Computed values

1. ordered W₀.₅Mo₀.₅ in #11: PBE closest interatomic contact involving tungsten 2.743 angstrom
2. WS2 in P21/c: PBEsol closest interatomic contact involving tungsten 2.326 angstrom